DFT results

Crystal; Space group; Theory; Calculated E_gap [eV]
Co2 Pd1 Ti1; P4/mmm; r2SCAN; 0.00